Mo4Pt3Ag (Cmm2, No. 35) by DFT (PBEsol) → formation energy -0.13 eV per atom
Ba4SnSiTe8 (Pm) by DFT (PBEsol) → formation energy -1.05 eV per atom
lutetium sulfide (P2_1/m, No. 11) by r2SCAN meta-GGA → formation energy -2.30 eV per atom
K3RbF8 (Immm, No. 71) by r2SCAN meta-GGA → formation energy -1.82 eV per atom
SiGeO4 (Pnc2) by rMS-RPBEl → formation energy -1.91 eV per atom
HfZr4Se10 (P-3m1, No. 164) by r2SCAN+rVV10 → formation energy -1.57 eV per atom
PdInSb (Fmmm, No. 69) by HSE06 hybrid DFT (remark: doubtful: it includes the strain energy of another functional's geometry) → formation energy -0.40 eV per atom
strontium scandate (Cmcm, No. 63) by r2SCAN meta-GGA → formation energy -3.63 eV per atom